Computed values

NiAuAgIn2 in P3m1, neutral In vacancy (next to 3 Ag, 3 Au, 3 In and 2 Ni), 30-atom cell by r²SCAN+SOC -> density of states within about 0.4 eV of the Fermi level 0.489 states/eV per atom